Computed values

Si (space group Fd-3m), under a constant hydrostatic pressure of 4 GPa, in tension along [100], other stresses relaxed, stress and strain counted from the hydrostatic state
functional: r2SCAN meta-GGA
[010] lateral strain at a longitudinal tensile strain of 15%: -3.3 %
[010] lateral strain at a longitudinal tensile strain of 17.5%: -3.7 %
[010] lateral strain at a longitudinal tensile strain of 20%: -4.1 %
[010] lateral strain at a longitudinal tensile strain of 22.5%: -4.5 %
[010] lateral strain at a longitudinal tensile strain of 25%: -5.3 %
[010] lateral strain at a longitudinal tensile strain of 27.5%: -6.6 %

Al (space group Fm-3m), compressive loading in the [100] direction, uniaxial stress state
functional: r2SCAN meta-GGA
strain perpendicular to both the compression axis and [010] at 0.8% axial shortening: 0.3 %
strain perpendicular to both the compression axis and [010] at 2% axial shortening: 0.7 %
strain perpendicular to both the compression axis and [010] at 4% axial shortening: 1.4 %
strain perpendicular to both the compression axis and [010] at 6% axial shortening: 2.3 %
strain perpendicular to both the compression axis and [010] at 8% axial shortening: 3.3 %
strain perpendicular to both the compression axis and [010] at 10% axial shortening: 4.3 %

Mo (space group Im-3m), stretched along [210], otherwise unconstrained
functional: r2SCAN meta-GGA
transverse strain perpendicular to the loading direction and to [001] at 13.4% tensile strain: -4.9 %
transverse strain perpendicular to the loading direction and to [001] at 15% tensile strain: -5.5 %
transverse strain perpendicular to the loading direction and to [001] at 17.5% tensile strain: -6.9 %

Al2O3 (space group R-3c), corundum crystal structure, unconfined compression parallel to [10-10], other σij = 0
functional: r2SCAN meta-GGA
remark: past the first instability in r2SCAN
lateral strain in the [-12-10] direction at 20% axial compression: 4.9 %
lateral strain in the [-12-10] direction at 22% axial compression: 5.3 %
lateral strain in the [-12-10] direction at 24% axial compression: 5.9 %
lateral strain in the [-12-10] direction at 25% axial compression: 6.2 %
lateral strain in the [-12-10] direction at 25.5% axial compression: 6.7 %

MoSi2 (space group I4/mmm), C11b structure, under a constant hydrostatic pressure of 8 GPa, in tension along [001], other stresses relaxed, stress and strain counted from the hydrostatic state
functional: r2SCAN meta-GGA
[100] lateral strain at a longitudinal tensile strain of 1%: -0.2 %
[100] lateral strain at a longitudinal tensile strain of 2.5%: -0.5 %
[100] lateral strain at a longitudinal tensile strain of 5%: -0.9 %
[100] lateral strain at a longitudinal tensile strain of 7.5%: -1.4 %
[100] lateral strain at a longitudinal tensile strain of 10%: -1.8 %

Cu (space group Fm-3m), in tension along [111], other stresses relaxed
functional: r2SCAN meta-GGA
[1-10] lateral strain at a longitudinal tensile strain of 1%: -0.3 %
[1-10] lateral strain at a longitudinal tensile strain of 2.5%: -0.6 %
[1-10] lateral strain at a longitudinal tensile strain of 5%: -1.1 %
[1-10] lateral strain at a longitudinal tensile strain of 7.5%: -1.5 %
[1-10] lateral strain at a longitudinal tensile strain of 10%: -1.8 %

Ru (space group P6_3/mmc), uniaxial tension along [0001] superimposed on a constant hydrostatic pressure of 8 GPa, other stress components relaxed, stress and strain relative to the hydrostatic state
functional: r2SCAN meta-GGA
transverse strain perpendicular to the loading direction and to [2-1-10] at 1% tensile strain: -0.2 %
transverse strain perpendicular to the loading direction and to [2-1-10] at 2.5% tensile strain: -0.6 %
transverse strain perpendicular to the loading direction and to [2-1-10] at 5% tensile strain: -1.0 %
transverse strain perpendicular to the loading direction and to [2-1-10] at 7.5% tensile strain: -1.4 %

Ir (space group Fm-3m), uniaxial tension along [111] superimposed on a constant hydrostatic pressure of 4 GPa, other stress components relaxed, stress and strain relative to the hydrostatic state
functional: r2SCAN meta-GGA
[1-10] lateral strain at a longitudinal tensile strain of 1%: -0.2 %
[1-10] lateral strain at a longitudinal tensile strain of 2.5%: -0.5 %
[1-10] lateral strain at a longitudinal tensile strain of 5%: -0.9 %
[1-10] lateral strain at a longitudinal tensile strain of 7.5%: -1.2 %